DFT results

Task: estimate the rev-vdW-DF2//r²SCAN+rVV10 result for the reaction C3H8ClSi* + H2O → SiMe3Cl + OH* at a full inhibitor layer of chlorotrimethylsilane (bound by SiMe3Cl → SiC3H8Cl* + ½ H2; 1.9 per nm²) on clean ruthenium (0001) surface (lateral cell area: 1.57 nm²) (remark: r2SCAN+rVV10 missed its lab check on layers' densities and losses; a barrierless path may exist; some of the layer's molecules broke further as it was packed; the reference surface relaxed to a lower form; the surface rearranged as it relaxed).
Answer: apparent barrier (transition state vs. separated reactants) 0.86 eV